DFT results

Task: estimate the r2SCAN meta-GGA result for ordered HfSiSb0.5As0.5 [#51].
Answer: calculated density 8.98 g/cm^3, E_compound − E_competing phases 65 meV atom⁻¹, cohesive energy (E_coh) 5.18 eV/atom and electronic DOS g(E_F) 0.32 per eV per atom

Q: What does r²SCAN+rVV10 give for olivine-type SnCa2S4?
A: The calculated density is 2.94 g/cm^3, the E_compound − E_competing phases is 22 meV atom⁻¹ and the cohesive energy (E_coh) is 4.51 eV/atom.
In the lab, it shows a density of 2.9256 g/cm³ (orthorhombic, calculated from X-ray cell).